Calculated properties

In substituting for Si in plane 2 (site 1, 4 Si neighbors) at the a-Ti0.33Si0.67/Si interface, sample 2
functional: a tunnelling model on r2SCAN (VASP, relaxed, force limit: 0.01, spin orbit: False)
log10 of the specific contact resistance in Ω cm²: -9.11